Calculated properties

Compound, Space group, Case, Method, Result
indium copper oxide (InCuO), "Cmme, No. 67", -, PBE, lattice constant a 6.013 Å; lattice constant b 8.351 Å; lattice constant c 4.460 Å; density 5.765 g/cm³; mean distance to the nearest neighbour 2.027 Å
O3-CoNaO2, "R-3m, No. 166", +0.8% uniaxial strain along [1-100], HSE06, calculated smallest direct gap 4.205 eV
RuNi2AgAl4 intermetallic, "P4/mmm, No. 123", -, revTPSS, density of states within about 0.2 eV of the Fermi level 0.458 states/eV per atom
strontium calcium vanadium oxide (SrCaVO4), "I4mm, No. 107", -, PET-OMat-S (machine-learned potential), volume 13 Å³/atom
AuIn2 intermetallic, "Fm-3m, No. 225", -, LDA, density of states within about 0.2 eV of the Fermi level 0.336 states/eV per atom; mean Fermi velocity 11.61 10⁵ m/s
calcium bismuth oxide (Ca4Bi2O), "I4/mmm, No. 139", "+3% uniaxial strain along [001], other dimensions held", PBE0@PBE, calculated smallest direct gap 2.623 eV
Ge3MoSi3W2, "I4mm, No. 107", "+2% biaxial strain in the (001) plane, other dimensions held", revTPSS, calculated band gap 0.0 eV
Mn5P3Si, "C2/c, No. 15", -, PBE, volume 13 Å³/atom
AuGaSSe, "P3m1, No. 156", -, PBE+D3(BJ), density of states within about 0.2 eV of the Fermi level 0.202 states/eV per atom; mean Fermi velocity 3.180 10⁵ m/s
CdSe, Fm-3m, +2.4% uniaxial strain along [111], PET-OMat-S (machine-learned potential), "energy relative to the unstrained cell 3.095 meV/atom; uniaxial stress, positive in tension 1.770 GPa"
CGa2O, "R3m, No. 160", -, SevenNet-l3i5 (machine-learned potential), lowest optical phonon at the zone centre (negative if imaginary) 109.2 cm⁻¹
Bi4ClO4P, "C2/m, No. 12", -, SevenNet-0 (machine-learned potential), volume 19 Å³/atom
indium sulfide (InS), -, "2D sheet, +0.75% biaxial strain in its plane", PET-OMat-S (machine-learned potential), "energy relative to the unstrained cell 0.866 meV/atom; mean in-plane stress, positive in tension 0.546 N/m"
Co3PdNi2, P3m1, -, revPBE, net moment 1.2 μB/atom
K2PtBr4, P4/mmm, +2.4% biaxial strain in the (001) plane, r²SCAN, "energy relative to the unstrained cell 3.259 meV/atom; mean in-plane stress, positive in tension 0.648 GPa"
Ge2SbScTe5, "P3m1, No. 156", +1% uniaxial strain along [11-20], PBE+D2, mean electron mass 0.41 m_e